crystal; space group; case; method; remark; result
D03 Fe3Ga; Fm-3m; -; DFT-r2SCAN; -; magnetic moment per atom 1.9 Bohr magnetons per atom
TiCF7; #4; -; r²SCAN+U+rVV10; -; enthalpy of formation -2.8 eV atom⁻¹
Sc2GeSe5; #44; -; r²SCAN+rVV10; -; average volume per atom 24 Å³/atom
(113)-oriented Ba2Fe3PdAs4 surface; #132; -; DFT-r2SCAN; -; electron work function 3.8 eV
Ag6O(SeO4)2; Fm-3m; -; DFT-HSE06; -; magnetic moment per atom 0.0 Bohr magnetons per atom
Ti2Se; P4/nmm; -; DFT-r2SCAN; the magnetic order is undecided; "max. atomic moment 0.74 μB; saturation magnetization 0.21 T; Fermi-level spin polarization magnitude 14 %; ferromagnetic stabilization energy relative to the lowest competing magnetic order 0.0 meV per magnetic atom"
MnCrSiO4; #62; -; r²SCAN+U; -; calculated minimum vertical gap between the valence and conduction bands 1.42 eV
ordered CsGe0.5Si0.5; #195; -; DFT-r2SCAN; -; average volume per atom 40 Å³/atom
MgZn3O4; I-42m; (110) surface; DFT-r2SCAN; -; surface energy σ 1.2 J/m2
Li2TaMoCo4; #123; -; DFT-PBEsol; -; average volume per atom 12 Å³/atom
(0001)-oriented BiHg3Se3SBr surface; #186; -; r²SCAN+rVV10; -; surface energy σ 0.2 J/m2
C10H8; P21/c; -; r²SCAN+rVV10; -; bulk modulus B 11 GPa
Mn3ZrS5; Cm; -; r²SCAN+rVV10; -; calculated minimum vertical gap between the valence and conduction bands 0.59 eV
AlGe5Bi2; C2/m; -; r²SCAN+rVV10; -; average volume per atom 26 Å³/atom
SrAl3Ge2; #10; -; DFT-r2SCAN; -; enthalpy of formation -0.4 eV atom⁻¹
La5Cu2As; P21/c; no spin; DFT-r2SCAN; -; average volume per atom 28 Å³/atom
Sn3Sb2Te6; #166; -; r²SCAN+rVV10; -; "mass density 6.31 g cm⁻³; E_coh per atom 2.99 eV atom⁻¹; density of states at the Fermi energy 0.042 per eV per atom"
PbBeF6; #2; -; DFT-r2SCAN; -; "average discharge voltage to a 1.5 V cutoff vs. Li metal 3.80 V; specific capacity Q for Li at potentials ≥ 1.5 V 325 mAh/g; ΔV/V (Li half-cell, discharged to 1.5 V) 31 %"
S6O18; P-1; -; r²SCAN+D4; -; magnetic moment per atom 0.0 Bohr magnetons per atom
NiAlAsSe; Pca21; -; r²SCAN+rVV10; -; average volume per atom 20 Å³/atom
(10-10)-oriented NbCr2GaC2 surface; #194; -; DFT-r2SCAN; -; electron work function 4.2 eV
GeTaN3; Pnma; -; DFT-r2SCAN; -; average volume per atom 12 Å³/atom
TiNb4Se8; P63/mmc; double counting: fixed, bands: r2scan, kelvin: 600; r²SCAN+DMFT at 600 K with a fixed double counting; -; proportion of states on the magnetic ions at the poorer edge of the DMFT band gap, defined as 0 if the gap is absent or set by a broad band 0.00 %
Ti2W2PtC3; P63/mmc; -; DFT-PBEsol; -; enthalpy of formation -0.5 eV atom⁻¹
Bi2RuO5; P21/c; -; r²SCAN+rVV10; -; enthalpy of formation -1.3 eV atom⁻¹
KTlHfTiTe4; #10; double counting: fixed, bands: r2scan, kelvin: 600; r²SCAN+DMFT at 600 K with a fixed double counting; -; proportion of states on the magnetic ions at the poorer edge of the DMFT band gap, defined as 0 if the gap is absent or set by a broad band 0.00 %
Co2NbSn; #139; double counting: fixed, bands: pbesol, kelvin: 600; PBEsol+DMFT at 600 K with a fixed double counting, paramagnetic; -; "DMFT spectral gap in the paramagnetic state 0.0 eV; m*/m_band (DMFT) 1.80; Sommerfeld coefficient γ per formula unit from DMFT 26.9 mJ/(mol K²); max. long-lived local moment mz (DMFT, PM phase) 0.50 μB; largest DMFT instantaneous on-site magnetic moment (z component) 1.70 μB"
La2AgO4; #14; double counting: following, bands: r2scan, kelvin: 600; r²SCAN+DMFT at 600 K; -; relative spectral weight of the magnetic ions at the poorer edge of that gap 0.00 %
ordered HfTe0.5Se0.5; #187; -; the RPA on the bulk modulus (on r²SCAN's orbitals); -; B_RPA 120 GPa
Sr3Mo2Al3; #129; -; DFT-r2SCAN; the magnetic order is undecided; "max. atomic moment 0.08 μB; saturation magnetization 0.02 T; Fermi-level spin polarization magnitude 14 %; ferromagnetic stabilization energy relative to the lowest competing magnetic order 2 meV per magnetic atom"
NdMo2O7; #62; -; DFT-r2SCAN; 4f levels left out; calculated bandgap 0.0 eV
TiWFe3Be; #186; -; DFT-PBEsol; -; bulk modulus B 233 GPa